First-principles data

Q: What does PET-OMAD-S (machine-learned potential) give for wurtzite SiC (-2% biaxial strain in the (0001) plane)?
A: The total energy per atom referenced to zero strain is 15.62 meV/atom and the average of the two in-plane principal stresses (tension taken as positive) is -12.43 GPa.

Task: estimate the MACE-MPA-0 (machine-learned potential) result for Sc5AlN6 (P2/m, #10) (-3% uniaxial strain along [001], other dimensions held).
Answer: total energy per atom referenced to zero strain 14.14 meV/atom and uniaxial tensile stress (negative in compression) -13.92 GPa

Task: estimate the PET-OMat-S (machine-learned potential) result for an isolated sheet of BiSbSeTe2 (+1% biaxial strain in its plane).
Answer: total energy per atom referenced to zero strain 1.328 meV/atom and mean in-plane 2D stress (positive = tensile) 0.650 N/m

Q: What does PET-OMAD-S (machine-learned potential) give for ordered In0.25Ga0.75Sb (Pmm2, #25) (+3.6% shear strain between [001] and [100])?
A: The total energy per atom referenced to zero strain is 3.878 meV/atom and the shearing stress (τ) is 1.141 GPa.

Task: estimate the DFT (PBEsol) result for ordered Sn1.5Ge1.5N4 (Pm, #6) (-2% biaxial strain in the (001) plane).
Answer: total energy per atom referenced to zero strain 7.623 meV/atom and average of the two in-plane principal stresses (tension taken as positive) -4.314 GPa

Task: estimate the GFN1-xTB (tight binding) result for Ti3NbN4 (P4/mmm) (+1.2% uniaxial strain along [110]).
Answer: total energy per atom referenced to zero strain 1.362 meV/atom and uniaxial tensile stress (negative in compression) 3.836 GPa

Task: estimate the PET-OMAD-S (machine-learned potential) result for GeSi2N4 (P21/m, #11) (+0.8% uniaxial strain along [001]).
Answer: total energy per atom referenced to zero strain 0.606 meV/atom and uniaxial tensile stress (negative in compression) 2.200 GPa

Task: estimate the DFT (PBE) result for wurtzite HgS (-1.2% uniaxial strain along [11-20]).
Answer: total energy per atom referenced to zero strain 0.520 meV/atom and uniaxial tensile stress (negative in compression) -0.510 GPa

Q: What does Vashishta (force field) give for zinc-blende InP (F-43m) (+2.4% biaxial strain in the (110) plane, other dimensions held)?
A: The total energy per atom referenced to zero strain is 14.12 meV/atom and the average of the two in-plane principal stresses (tension taken as positive) is 3.488 GPa.

Task: estimate the PET-MAD-S 1.6 (machine-learned potential) result for CdSn3S4 (R-3m) (-3% uniaxial strain along [0001]).
Answer: total energy per atom referenced to zero strain 3.336 meV/atom and uniaxial tensile stress (negative in compression) -1.532 GPa

Task: estimate the MACE-MPA-0 (machine-learned potential) result for InGaO3 (Cm, #8) (+1% uniaxial strain along [001]).
Answer: total energy per atom referenced to zero strain 0.347 meV/atom and uniaxial tensile stress (negative in compression) 0.949 GPa

Task: estimate the GFN1-xTB (tight binding) result for an isolated sheet of PtSSe (-2% biaxial strain in its plane).
Answer: total energy per atom referenced to zero strain 6.932 meV/atom and mean in-plane 2D stress (positive = tensile) -1.470 N/m